With transition-state theory on rev-vdW-DF2//r2SCAN+rVV10, we obtain for MoCl5 adsorbed on a full inhibitor layer of C6H6 (bound by C6H6 → C6H5* + ½ H2; 2.6 per nm²), less one molecule per cell, on bare Mo(110) (1.54 nm² cell, gas at 10 Pa) (remark: not checked against measurements; its electronic state is in doubt; with estimated vibrations) a log10 of the fractional coverage of physisorbed or chemisorbed intact molecules in equilibrium with the gas at 400 °C, not counting reactions of 0.0.